* tris(silyl)amine on bare GaAs(110), undissociated, 0.74 molecules/nm²: HSE06-D3//r2SCAN+rVV10 (remark: the same calculation in r2SCAN+rVV10 missed its lab check) adsorption energy (negative if bound) -1.08 eV
* gaseous InMe2(dmae), name: (2-dimethylaminoethoxo)dimethylindium: G0W0@ωB97X-D3(BJ)//ωB97X-D3(BJ) (remark: not checked against measurements) binding energy of occupied level 2 (counted from the highest, with levels of like energy grouped) 9.1 eV, binding energy of occupied level 3 (counted from the highest, with levels of like energy grouped) 9.5 eV, binding energy of occupied level 4 (counted from the highest, with levels of like energy grouped) 10.0 eV, binding energy of occupied level 5 (counted from the highest, with levels of like energy grouped) 11.7 eV, binding energy of occupied level 6 (counted from the highest, with levels of like energy grouped) 12.9 eV, binding energy of occupied level 7 (counted from the highest, with levels of like energy grouped) 13.2 eV
* gas-phase reaction of the precursor Pt(CH$_{3}$)$_{2}$(cod) with the co-reactant GeH$_{4}$, giving PtH(GeH$_{3}$)(CH$_{3}$)$_{2}$(cod) by oxidative addition, cod: 1,5-cyclooctadiene: PBE0-D3(BJ)//ωB97X-D3(BJ) (remark: the same calculation in ωB97M-V missed its lab check on activation energies) activation enthalpy at 298 K (from separated reactants, singlet path) 52.6 kJ/mol
* Si$_{2}$N$_{2}$O (Cmc2$_{1}$), N-on-O antisite next to a vacant O site, global-minimum configuration found for each charge state: DFT-HSE06 (remark: the supercell may bias an open shell's anisotropy; not checked against measurements) lowest principal value of the elastic dipole (positive if it expands the crystal) (charge 0) -14.0 eV, middle principal value of the elastic dipole (positive if it expands the crystal) (charge 0) -3.8 eV, highest principal value of the elastic dipole (positive if it expands the crystal) (charge 0) -0.7 eV
* vacuum-separated Hf$_{0.5}$Zr$_{0.5}$O$_{2}$ ($\bar{1}$11) slab containing 6 cation layers and constructed from the monoclinic structure (space group P21/c), Hf and Zr in alternate planes, bare, doped with 1 Zn for Hf and 1 O vacancy per 44 Å² cell, dopants in the middle layers: r2SCAN+rVV10 (remark: not checked against measurements) mean change on doping in the bond vectors of cation layer 1 (counted from the surface, mean of both faces) 0.06 Å, mean change on doping in the bond vectors of cation layer 2 (counted from the surface, mean of both faces) 0.15 Å, mean change on doping in the bond vectors of cation layer 3 (counted from the surface, mean of both faces) 0.20 Å
* amorphous sp²-bonded BN, reaction B-N + HCl → B-Cl + H-N of one molecule with one B-N bond, at one 1.44 Å bond picked for a low transition state, with the attacked B bonded to 3 N, and the leaving N to 3 B at angles of 106° and 112° to the bond: rev-vdW-DF2 on r2SCAN+rVV10 geometries (remark: not checked against measurements; the glass is a bond-switching model) energy of the molecule beside the bond before it reacts (relative to the free gas and the empty glass) -0.52 eV
* amorphous SiBCN with 8 at.% H (Si$_{28}$B$_{24}$N$_{54}$C$_{8}$H$_{10}$ model), reaction Si-C + CH3OH → Si-OCH3 + H-C of one molecule with one Si-C bond, a single typical 1.9 Å bond between the attacked Si (bound to 2 N, 2 C) and the leaving C (bound to 2 B, 2 Si, angles to the bond 95°, 115°, 130°): PBE0-D3(BJ) on r2SCAN+rVV10 geometries (remark: not checked against measurements; the glass is a bond-switching model; other bonds change too; this glass's gap and easiest reactions may be those of defects) energy of the molecule beside the bond before it reacts (relative to the free gas and the empty glass) 0.68 eV
* bare WC(0001), ending in W, ordered monolayer of the amine C12H27N (R-NH2 → RNH2*, R = dodecyl), surface density 3.9 molecules per nm², 2 in each cell: r2SCAN+rVV10 on rev-vdW-DF2 geometries (remark: this kind of calculation missed its lab check; such changes were mostly too negative) change in work function on coating -2.73 eV
* HfF4(100) with one added HfF4 unit, reaction HfI2* + F* + SiI4(g) → HfI3* + SiFI3(g) at the added Hf atom (originally bonded to 6 F), 1.52 nm² cell: RPBE//r2SCAN+rVV10 (remark: not checked against measurements) reaction energy of the ligand's uptake 0.12 eV
* dissociation of adsorbed SiH$_{3}$N(CH$_{3}$)$_{2}$ into adsorbed SiH$_{2}$N(CH$_{3}$)$_{2}$ and H on the Ni-covered, Si-terminated NiSi$_{2}$(111) surface (15.6 Ni nm⁻²), cell cross-section 1.15 nm^2: optB88-vdW//rev-vdW-DF2 (remark: the same calculation in rev-vdW-DF2 missed its lab check on clean surfaces' barriers; it binds differently on the clean surface) energy of the transition state less that on the clean surface, both relative to the gas -0.96 eV
* amorphous oxide of Ga and Zn in the atomic ratio 1:1, Ga atom (bonded to 4 O; 3.27 Å from the defect) at interstitial H (charge -1; as H on metal; nearest metals Zn at 1.7 Å, Zn at 1.7 Å, Zn at 3.2 Å, Ga at 3.3 Å and Ga at 3.3 Å): HSE06 on r2SCAN geometries (remark: such values missed their lab check; a learned potential made the glass; usually not the lowest form at this charge) quadrupole coupling C_Q of ⁷¹Ga 16.7 MHz
* SiCl$_{3}$N(CH$_{3}$)$_{2}$(ads) → N(CH$_{3}$)$_{2}$(ads) + SiCl$_{3}$(ads) on mixed-terminated (Co/Si) CoSi$_{2}$(110): RPBE//rev-vdW-DF2 (remark: DFT didn't follow the whole path; the reactant is unbound in this method, so this means little) activation barrier from the adsorbed reactant 0.94 eV
* RhCl$_{2}$* → RhCl* + Cl* on Al/Rh-terminated RhAl(110) with 7.9 preadsorbed CH per nm², cell cross-section 1.01 nm^2: RPBE//rev-vdW-DF2 (remark: the barrier may be too high, as the path starts above the reactants' lowest state; the saddle has no imaginary mode on a rigid slab; the surface itself rearranges; the layer rearranges into a higher form than its reference, and a lower one may exist; the search may have missed a lower arrangement of the layer; the barrier may be too low, as DFT didn't follow the whole path) energy of the transition state less that on the clean surface, both relative to the gas -0.32 eV
* HF$_{2}$⁻ attack on the Si-O bond of the cluster Si(OH)$_{3}$-OC(O)CH$_{3}$ representing deposited SiO$_{2}$, aqueous phase, microsolvated by 3 extra waters, 1 mol/L etchant, associative route: PBE0-D3(BJ)/SMD//B3LYP-D4 (remark: this method missed its lab check) Gibbs energy of the reactant complex relative to the separated reactants (25 °C) 4.1 kJ/mol, Gibbs energy of the first transition state relative to the separated reactants (Si-F forms and H transfer, 25 °C) 31.8 kJ/mol, Gibbs energy of the intermediate relative to the separated reactants (adduct, 25 °C) -2.1 kJ/mol, Gibbs energy of the second transition state relative to the separated reactants (Si-O breaks and H transfer, 25 °C) 6.8 kJ/mol, Gibbs energy of the product complex relative to the separated reactants (25 °C) -28.7 kJ/mol
* bilayer of GaSe-type Ga2SSe (S-Ga-Ga-Se from the bottom) on HfS2 midway between AbC AbbA and AbC BccB stacking, sites labeled bottom to top, uppercase for anions and lowercase for cations, strained to the same lattice parameter: r2SCAN+rVV10 (remark: not checked against measurements) energy relative to AbC AbbA stacking 18.69 meV per unit cell, interlayer spacing between the facing atomic planes 3.227 Å, electrostatic potential step (vacuum above minus below) 241.2 mV
* amorphous indium gallium zinc oxide with an atomic ratio of In:Ga:Zn = 1:1:2, O atom (bonded to 2 In and 1 Zn; to 3 In and 1 Zn without the defect; 3.72 Å from the defect) at an O vacancy holding two H (charge 0; as two H on metals; the missing O was bonded to 2 In and 2 Zn; nearest metals Zn at 1.8 Å, In at 2.2 Å, In at 2.4 Å, Zn at 2.6 Å and Ga at 3.3 Å): DFT-r2SCAN (remark: such values missed their lab check; a learned potential made the glass) quadrupole coupling C_Q of ¹⁷O 3.34 MHz, field-gradient asymmetry η 0.56